According to r²SCAN with semicore states, an O atom (bonded to 1 In, 1 Ga and 2 Zn at 1.94 to 2.14 Å) in amorphous InGaZnO4 (cooled at 3 K/ps) (defect-free, quenched sample 8) (remark: such values missed their lab check; a learned potential made the glass) has an electric quadrupole coupling constant C_Q of the O-17 nucleus of 2.33 MHz.
According to r²SCAN+rVV10, the reaction Ru(cymene)(chd·H)* + H2 → RuH(cymene)(chd·H)* + H* (with that H on an atom that held the fragment) on methylated amorphous SiO2 (a model of SiOCH), with 2.8 Si-CH3 and 1.4 OH per nm², carrying the product of O-H* + Ru(cymene)(chd) → O-Ru(cymene)(chd·H)* (1.45 nm² cell) (remark: one patch of a glass that a learned potential made; the slab may have a lower form) has a Bader partial charge on the reacting O atom in the transition-state structure of -1.57 e and a Bader partial charge on the reacting Ru atom in the transition-state structure of 0.86 e.